r2SCAN+rVV10 predicts that the band of the rock of CH3 bonded to N (mixed with the rock of CH3 bonded to C; the higher in wavenumber of 2 such; 2 modes per cell) at the reacting site before the step N-Hf(NH2)(NEtMe)2* + NH3 → N-Hf(NH2)2(NEtMe)* + HNEtMe (earlier: Hf(NEtMe)4 binds at N-H and loses NEtMe as HNEtMe, then NH3 replaces the grafted group's NEtMe with NH2, releasing HNEtMe) on β-Si₃N₄(0001) with surface densities of 6.0 nm⁻² for NH₂ and 6.0 nm⁻² for NH (computational cell 1.5 nm² in area) (remark: not checked against measurements) has an integrated IR absorption intensity per cell, polarised along the surface normal of 13 km/mol.
r2SCAN+rVV10 gives Fe_3 on F-terminated TiN(111), F filling every site of the next N layer (lowest-energy flat-lying configuration) (remark: an idealized termination) a shortest Fe-Fe bond length in the cluster of 2.22 Å, a minimum distance to surface F atoms of 2.05 Å, a total Bader charge of the cluster of 0.92 e, a net spin magnetisation of the cluster by Hirshfeld partitioning of 9.0 μB and a binding energy of the cluster to the surface, relative to the free cluster in the same frozen geometry (positive if bound) of 0.81 eV.
HSE06 on r2SCAN geometries gives an O atom (bonded to 2 In and 1 Zn at 1.95 to 2.09 Å) in amorphous In-Zn oxide (In:Zn = 5:1) (defect-free, quenched sample 5) (remark: such values missed their lab check; a learned potential made the glass) a NQCC C_Q for ¹⁷O of 4.67 MHz.
HSE06 predicts that a molybdenum interstitial defect in 4H-SiC (4H polytype, charge +3, spin 3/2, about C3v symmetry, nucleus: Si with 4 C at 1.88 to 1.91 Å, 3.69 Å from the atom with the most spin, mean of 3 alike) (remark: the ground state is unsure; the isotropic part lacks core polarization) has an A_iso(²⁹Si) of -2.63 MHz and a b(²⁹Si) (A∥ = a + 2b) of -0.59 MHz.
TASK on r2SCAN geometries predicts that C-substituted BP (F-43m, P-site dopant fraction 3.12%, dopant concentration 1.3×10²¹ cm⁻³) (neutral dopants in a periodic supercell, undoped r2SCAN lattice parameters, without SOC) (remark: the same calculation in HSE06 missed its lab check) has an optical m* (undoped host, RBA, same hole density p) of 0.374 m_e and an unscreened ħω_p (undoped host, rigid bands, same hole concentration) of 2.22 eV.
RPBE//rev-vdW-DF2 gives SiH₃Cl_ad on the NiSi(111) facet terminated by both Ni and Si in the presence of 7.8 preadsorbed nickel atoms per nm² (slab area 1.16 × 10⁻¹⁴ cm² per cell) (remark: the same calculation in rev-vdW-DF2 missed its lab check on clean surfaces; an adsorbed state may be short-lived; it may split as it lands) an adsorption energy ΔE_ads (exothermic negative) of -0.54 eV.
DD-PBE0 gives the fluorine-on-oxygen substitutional defect in amorphous indium-gallium-zinc oxide (In:Ga:Zn molar ratio of 3:1:1) (O site originally coordinated by Zn (2.07 Å) and three In (2.12, 2.16 and 2.22 Å)) (remark: a learned potential made the glass; not checked against measurements; one site in one model) a Fermi level, counted upwards from the conduction band minimum, at which the ion takes two electrons and parts into a neutral O vacancy and a distant ion (charge +1) of 0.36 eV.
LC-ωPBE-D3(BJ)/SMD//B3LYP-D4 predicts that the oxidative attack of aqueous H₂O₂, together with HF, on the Ge–Si bond of the SiGe model cluster Ge(SiH₃)₃-SiH₃ (3 additional explicit water molecules, 1 M preassociated etchant, stepwise oxidation) (remark: this method missed its lab check; in ωB97M-V/SMD it lies below a neighboring minimum, so is no barrier from that side) has a Gibbs free energy of the first transition state (Si-O bond formation and 2 H transfers) relative to the separated reactants at 25 °C of 99.5 kJ/mol.
HSE06 on r2SCAN geometries gives an O atom (bonded to 1 In, 1 Ga and 1 Zn; 3.85 Å from the defect) at an O vacancy (charge +2; the missing O was bonded to 1 In, 1 Ga and 1 Zn; nearest metals Ga at 1.9 Å, Zn at 2.0 Å, In at 2.6 Å, Ga at 3.3 Å and Ga at 3.3 Å) in amorphous In-Ga-Zn oxide (In:Ga:Zn = 2:1:2) (remark: such values missed their lab check; a learned potential made the glass; includes a lasting rearrangement of the glass) a NQCC C_Q for ¹⁷O of 6.35 MHz.
PBE0-D3(BJ)/SMD//B3LYP-D4 predicts that Si-N bond breaking by H2O (NH₃-assisted, aqueous, Si3N4 cluster model Si(NHSiH₃)₂(NH₂)-NH₂) (3 extra explicit H2O, [etchant] = 1 M, associative pathway) (remark: this method missed its lab check) has a relative Gibbs energy of the pre-reactive complex (25 °C, separated reactants as zero) of 13.7 kJ/mol, a Gibbs free energy of the first transition state (Si-O bond formation and H transfer) relative to the separated reactants at 25 °C of 61.6 kJ/mol, a Gibbs free energy of the first intermediate (adduct) relative to the separated reactants at 25 °C of 60.5 kJ/mol, a free energy of intermediate 2 (an adduct) with respect to the isolated reactants at 25 °C of 6.7 kJ/mol and a G(product complex) − G(separated reactants) at 25 °C of -34.7 kJ/mol.
r2SCAN+rVV10 predicts that a Br atom (in Br3Si; bonded to Si; one of 3 alike) of reacted SiBr4 (split into Br3Si (on O) and Br (on Hf)) on non-crystalline HfO₂ carrying 6.7 OH per nm² of surface (surface coverage 0.84 nm⁻²) (remark: one small patch, and a learned potential made the glass; other products may be lower) has a bonded Br–Si distance of 2.20 Å and a z coordinate relative to the highest non-hydrogen atom of the slab without adsorbate of 2.9 Å.
r2SCAN-D4/SMD//B3LYP-D4 gives hydrolytic Si–O bond scission of Si(OH)₂F-OH by H₃O⁺ in aqueous acid (3 extra explicit H2O, [etchant] = 1 M, associative pathway) (remark: this method missed its lab check; the change with temperature is unreliable; probably too high, as the hydronium must stay beside the bond) a log10(k_Eyring/s⁻¹) per bond at 80 °C with 1 mol/L etchant of 2.3 and a log10(k_Eyring/s⁻¹) per bond at 160 °C with 1 mol/L etchant of 2.4.
LC-ωPBE-D3(BJ)/SMD//B3LYP-D4 predicts that the aqueous cleavage of the Si-Si bond of SiF2-Si on an edge of a ten-atom cage cut from silicon and capped with H, as on a (100) face (a cluster model of silicon) by acid hydrolysis with H3O⁺ (3 extra explicit H2O, [etchant] = 1 M, associative pathway) (remark: this method missed its lab check; rough, as its top isn't a saddle; probably too high, as the hydronium must stay beside the bond) has an activation free energy at 25 °C (largest rise from the reactants or any earlier minimum) of 154.8 kJ/mol and a log10(k_Eyring/s⁻¹) per bond at 25 °C with 1 mol/L etchant of -14.3.
r2SCAN gives an O atom (bonded to 1 In and 2 Ga at 1.83 to 2.12 Å) in amorphous In-Ga-Zn oxide (In:Ga:Zn = 2:3:1) (defect-free, quenched sample 7) (remark: such values missed their lab check; a learned potential made the glass) a NQCC C_Q for ¹⁷O of 5.38 MHz and a quadrupolar asymmetry of 0.52.
r2SCAN predicts that H at a vacancy trap on the Ta sublattice of TaSi₂ (space group P6₂22, No. 180) (H adjacent to 2 Si and 1 Ta) (remark: not checked against measurements) has an interstitial H–vacancy binding energy without zero-point correction (positive = attractive) of 0.57 eV and a binding energy E_b between the vacancy and the H interstitial (zero-point vibrations included, positive if binding is favourable) of 0.59 eV.
RPBE//rev-vdW-DF2 gives the reaction Rh(C2H4)2(Cp)* → Rh(C2H4)2* + (Cp)* on Rh(111) precovered with 10.2 O per nm² (slab area 1.57 × 10⁻¹⁴ cm² per cell) (remark: the barrier may be too high, as the path starts above the reactants' lowest state; the clean surface's value is doubtful; DFT didn't follow the whole path; it binds differently on the clean surface) a transition-state destabilisation relative to the clean surface, both energies referenced to the gas (positive = less stable) of 1.32 eV.
LC-ωPBE-D3(BJ)/SMD//B3LYP-D4 predicts that the aqueous oxidation of the Si-Si bond of Si(OH)3-SiH2PH2 (a cluster model of phosphorus-doped silicon) by HO2⁻ (extra explicit H2O: 3, etchant: 1 mol/L, reaction type: multistep oxidation) (remark: this method missed its lab check; the change with temperature is unreliable) has a log10(k_Eyring/s⁻¹) per bond at 80 °C with 1 mol/L etchant of 2.5.
transition-state theory on RPBE//r2SCAN+rVV10 gives the reaction O-Si(OEt)3* + N2H4 → O-Si(OEt)2(NHNH2)* + EtOH (co-reactant's ligand exchange; following O-H* + Si(OEt)4 → O-Si(OEt)3* + EtOH; the grafted Si is bonded to one O of the surface) on (101) face of α-cristobalite (SiO₂) bearing 4.9 single silanols (≡Si–OH) per square nanometre (simulation box cross-sectional area: 1.63 nm2) (remark: r2SCAN+rVV10 missed its lab check on barriers; a higher saddle may lie on the way) a base-10 logarithm of the forward reaction rate constant (s⁻¹) from the adsorbed complex at 300 °C of -0.4 and a base-10 logarithm of the forward reaction rate constant (s⁻¹) from the adsorbed complex at 400 °C of 1.3.
optB88-vdW//rev-vdW-DF2 gives the reaction HfHCpCl* → HfH(Cp)* + Cl* on Hf/N-terminated HfN(100) (remark: this method puts whole depositions too far uphill) a Δ_rE for separately adsorbed species of 0.47 eV.
r2SCAN gives a Zn atom (bonded to 5 O; 3.55 Å from the defect) at interstitial H (charge -1; as a hydroxyl; nearest metals Ga at 2.5 Å, Zn at 2.7 Å, Ga at 2.8 Å, Zn at 2.9 Å and In at 2.9 Å) in In-Ga-Zn oxide (amorphous, 1:3:6 metal atomic ratio) (remark: such values missed their lab check; a learned potential made the glass; metals trap two of the electrons, and in HSE06 such forms are almost never as stable as charge +1; includes a lasting rearrangement of the glass) a QCC C_Q for Zn-67 of -13.2 MHz and a quadrupolar asymmetry of 0.77.
r2SCAN gives an In atom (bonded to 5 O; 3.61 Å from the defect) at an O vacancy with one H 3.4 Å away (charge -1; as H on metal; the missing O was bonded to 2 Ga and 2 Zn; the metals nearest to the vacant site are Zn at 1.3 Å, Zn at 1.6 Å, Ga at 2.3 Å, In at 2.8 Å and Ga at 3.2 Å) in a-InGaZnO₄ obtained at a quenching rate of 3 K ps⁻¹ (remark: such values missed their lab check, which had only other elements; a learned potential made the glass; it may ionize in a larger cell; metals trap two of the electrons, and in HSE06 such forms are almost never as stable as charge +1) a nuclear quadrupole interaction constant C_Q(¹¹⁵In) of 217 MHz and a quadrupolar asymmetry of 0.54.
PBEsol predicts that migration of the Ca_La–V_La pair in hexagonal La₂O₃ (space group P3̄m1, No. 164) (path: the lowest for long-range travel within one plane, charge -4) (remark: the pair may not be bound; a rival form or path lies close; not checked against measurements) has a pressure derivative of the migration barrier, dE_m/dP of 9.6 Å3, a slope of migration energy vs. tensile biaxial strain in the (001) plane of -85 meV/%, a smallest signed change in migration barrier per unit tensile strain over all orientations, uniaxial stress along [100] of -97 meV/% and a largest (most positive) strain coefficient of the migration energy among orientations, under uniaxial tension along [100] of 129 meV/%.
PBEsol on HSE06 geometries predicts that a magnesium dopant on an aluminum site complexed with a boron dopant on an aluminum site in wurtzite AlN (space group P6₃mc, No. 186) (charge +1, spin 1, about Cs symmetry, nucleus: Al with 4 N at 1.87 to 1.91 Å, 5.88 Å from the atom with the most spin, mean of 2 alike) (remark: the isotropic part lacks core polarization) has a ²⁷Al Fermi contact coupling A_iso of -8.09 MHz and a ²⁷Al anisotropic hyperfine constant b (A∥ = a + 2b) of 0.26 MHz.
r2SCAN+rVV10 gives a free-standing (101) film of 6 cation layers cut from tetragonal (P42/nmc) HfO2 (indexed on a 3.6 × 3.6 × 5.2 Å cell, with 2 H2O taken up on each face, doped with 1 Si for Hf per 45 Å² cell, dopants in the second cation layer at the face with the lower vacuum level before doping) (remark: not checked against measurements) an average effective coordination number of Si of 4.0, a mean silicon bond length ⟨d⟩ of 1.676 Å, an average Bader charge on the silicon atoms of 3.21 e and an average bond vector change in regions remote from the dopants of 0.13 Å.
DD-PBE0 on HSE06 geometries predicts that a tin dopant on a zinc site complexed with a copper dopant on a zinc site in wurtzite ZnO (space group P6₃mc, No. 186) (charge +2, spin 1/2, about C1 symmetry, nucleus: Sn with 4 O at 1.95 to 1.96 Å, part of the defect, 3.49 Å from the atom with the most spin) (remark: rough, as it's sensitive to the k-mesh; the isotropic part lacks core polarization) has an isotropic ¹¹⁹Sn hyperfine coupling constant A_iso of 7.01 MHz and an A_dip(¹¹⁹Sn) (A∥ = A_iso + 2A_dip) of -0.72 MHz.
rev-vdW-DF2 gives CH₃CH₂CCHCCHCH(ads) → CH₃CHCCHCCHCH(ads) + H(ads) on CoSi₂(110) with mixed Co/Si termination (remark: not checked against measurements) a Δ_rE for separately adsorbed species of 0.06 eV.
PBEsol gives monoclinic (P21/c) HfO2 with Sr on 6.25% of the cation sites and Nb on 12.5% of the cation sites (stress-free, one quasi-random Hf26Nb4Sr2O64 cell) an average clamped static dielectric constant of 20.3, a smallest principal component of the clamped static dielectric tensor of 16.1, an intermediate principal value of the clamped static dielectric tensor of 21.5 and a highest principal component of the static clamped-strain permittivity of 23.2.
RPBE gives Si transport along the coincidence interface of W(110) with TiN(111), N-terminated (domain-matched at 14:13 surface unit cells, 0.8° twist, TiN carrying strains of 0.8% and -2.2%) (remark: the same calculation in r2SCAN missed its lab check; an idealized interface) a substitutional Si energy relative to the most stable Si site there of 0.00 eV and a ΔE(Si_W–V_W) vs. the lowest-energy Si configuration there of 0.28 eV.
ωB97M-V//r2SCAN+rVV10 predicts that W(CO)₆ adsorbed on bare bixbyite-structured Y₂O₃(111) (molecularly adsorbed at 0.52 per nm²) (remark: not checked against measurements) has an adsorbate binding energy E_b (more negative = stronger binding) of -2.06 eV.
LAK on r2SCAN geometries predicts that an O atom (bonded to 2 Ga and 1 Zn; 1.47 Å from the defect) at an O vacancy (charge +2; the missing O was bonded to 3 Ga; nearest metals Ga at 1.8 Å, Ga at 2.2 Å, Ga at 2.5 Å, Zn at 2.9 Å and Zn at 3.8 Å) in amorphous Ga-Zn oxide (Ga:Zn = 1:1) (remark: such values missed their lab check; a learned potential made the glass; includes a lasting rearrangement of the glass) has a NQCC C_Q for ¹⁷O of -5.20 MHz.
r2SCAN ΔSCF on HSE06 geometries gives an O atom (bonded to 2 Si at 1.61 Å with an angle of 173°; 3.1 Å from the defect's centre; 2.5 Å into the amorphous SiO2 from the interface at the Ga face (0001) of GaN) at a Ga dangling bond (backed by three N) with added F (charge 0; at the interface at the Ga face (0001) of GaN) in a stack of SiO₂/GaN structure with polar interfaces (remark: atoms' shifts narrowly missed their lab check; one small model of the interface) an O 1s CLS vs. mean BE inside defect-free a-SiO₂ of -0.68 eV.
HSE06 ΔSCF on r2SCAN+rVV10 geometries gives a C atom (in CH3AlCl; bonded to 3 H and Al) of the adsorbed product of the step O-H* + AlMe2Cl → O-AlMeCl* + CH4 on hydroxylated (1̄11) face of monoclinic-phase ZrO₂ bearing 4.5 bridging OH groups per square nanometer (surface coverage 0.75 nm⁻²) (remark: not checked against measurements; the product may have lower forms) a ΔBE(C 1s) vs. C bonded to 3 H and Al in AlMe2Cl(g) of -1.70 eV.